compound & case & functional & remark & ¹¹⁵In quadrupolar coupling constant C_Q [MHz] \\
\hline
amorphous InGaZnO4 cooled from the melt at 3 K/ps & In atom (bonded to 5 O; to 6 O without the defect; 2.27 Å from the defect) at an O vacancy (charge +2; the missing O was bonded to 3 In; nearest metals In at 2.3 Å, In at 2.6 Å, In at 2.7 Å, Ga at 2.8 Å and Ga at 3.1 Å) & HSE06 on r2SCAN geometries & such values missed their lab check, which had only other elements; a learned potential made the glass; the sign means little, as η is near 1 & -243 \\